Simulation summary

Compound & Functional & Remark & Result \\
\hline
Ta(110) with Ni in a quarter of its top layer & DFT-PBEsol & the added element's arrangement is assumed & first moment of the d-projected DOS of top-layer Ni, relative to the Fermi level -1.57 eV; first moment of the d-projected DOS of top-layer Ta, relative to the Fermi level 1.00 eV \\
Ni(111) under 1.5% of biaxial compression & RPBE & - & first moment of the d-projected DOS of top-layer Ni, relative to the Fermi level -1.44 eV \\
Rh(111) with Ni in a quarter of its top layer & DFT-PBEsol & the added element's arrangement is assumed & first moment of the d-projected DOS of top-layer Ni, relative to the Fermi level -1.33 eV; first moment of the d-projected DOS of top-layer Rh, relative to the Fermi level -1.78 eV \\
1 ML pseudomorphic Ni/Cu(100) & DFT-PBEsol & the added element's arrangement is assumed & first moment of the d-projected DOS of top-layer Ni, relative to the Fermi level -1.08 eV \\